First-principles data

| Crystal | Space group | Case | Functional | Result |
|---|---|---|---|---|
| Sn₃Ge₈Si | P3m1 | - | DFT-LDA | bulk elastic modulus 63 GPa |
| Hf₂InC MAX phase | - | 12 GPa | DFT-LDA | volume per atom 16 Å³ per atom |
| LiPd₂Ni₉ | P-3m1 | at the lattice parameters of LiPd₂Cu₉ | LDA (VWN) | net magnetization 0.5 Bohr magnetons per atom |
| Sr3Ti2SnO9 | P-3m1 | - | DFT (PBEsol) | εs 128 |